We ran DFT-PBEsol on a (100) film of NbIr2Cu (about 8 Å thick ({110} on the underlying tetragonal axes), with Pd for the outermost Cu) (remark: doubtful) and found that its density of states within about 0.2 eV of the Fermi level is 0.768 states/eV per atom.
We ran HSEsol on a neutral As-on-Se antisite in a sheet of AsSeCl (36-atom cell) (remark: doubtful) and found that its electron affinity is 5.72 eV.
We ran MACE-MPA-0 (machine-learned potential) on Zn2Cr3AlSe8 (space group R-3m) and found that its bulk modulus is 69 GPa.
We ran DFT-r2SCAN on a (110)-oriented surface of tetragonal NiCu4 (space group I4/m, no. 87) (11.9 Å film) and found that its mean distance to the nearest neighbour is 2.456 Å, its distance between the film's outermost nuclei is 10.84 Å and its shortest distance between two atoms is 2.403 Å.
We ran DFT-HSE06 on neutral As_Mn in tetragonal RbMnAs (space group P4/nmm, no. 129) (24-atom cell, from the pure elements) (remark: doubtful: it includes the strain energy of another functional's geometry) and found that its formation energy is 1.89 eV.
When a (101)-oriented surface of tetragonal MgRu2Al3 (space group P4/mmm, no. 123) (11.7 Å film) is calculated with r2SCAN+D3(BJ)-ATM+SOC, the work function is 3.88 eV.
We ran r2SCAN+rVV10 on a (110)-oriented surface of tetragonal Zr4MnRh3 (space group P4/mmm, no. 123) (6.8 Å film) and found that its work function is 3.97 eV.
We ran HISS on a (11-20)-oriented surface of rhombohedral zinc monoselenide (space group R3m, no. 160) (4.0 Å film) and found that its calculated band gap is 3.94 eV. Experiment gives bulk ZnSe (phase not stated) a band gap of 2.7 eV (300 K, direct; zincblende and wurtzite not distinguished).
When a (100)-oriented surface of orthorhombic rubidium bisulfide (space group Cmcm, no. 63) (9.8 Å film) is calculated with BLYP, the calculated band gap is 2.93 eV.
When trigonal MgCd4ZnTe6 (space group P3m1, no. 156) is calculated with PBEsol+D3 (remark: doubtful: it includes the strain energy of another functional's geometry), the formation energy is -0.33 eV/atom.
When neutral Sn_i in monoclinic NbSnPt2S8 (space group C2/m, no. 12) (24-atom cell) is calculated with r2SCAN+rVV10 (remark: doubtful: the average over energy may be far from the value at the Fermi level itself, and can even change the other way), the density of states within about 0.4 eV of the Fermi level is 0.327 states/eV per atom.
We ran WC on a (010) film of Hf2CuGe (about 8 Å thick (on the ordered crystal's own axes), with Au for the outermost Cu) and found that its work function is 4.19 eV.
When Li4ZnN2 (space group R-3m) is calculated with DFT-PBEsol, the elastic Debye temperature is 620.5 K.
We ran DFT-HSE06 on a (100)-oriented surface of orthorhombic NaLiTe (space group Pnma, no. 62) (11.4 Å film) and found that its calculated band gap is 2.39 eV.
We ran DFT-HSE06 on Au substituting for Zn (site 1 of 3) in Hf6CuZn5 (space group C2/m) (1 in 10) and found that its substitution energy is -0.30 eV.
When the (100) surface of Ti7Rh (space group Immm) (7.7 Å film) is calculated with MACE-MPA-0 (machine-learned potential), the surface energy is 1.93 J/m2.